DFT results

formula; functional; depth of the first electron [eV]; relaxation energy of the first electron [eV]; correlation energy U [eV]
four-coordinate vacancy with Ti and Sr neighbors in HfO2 (Δμ(O) = −3 eV); r2SCAN (Freysoldt); 1.38; 0.974; 0.678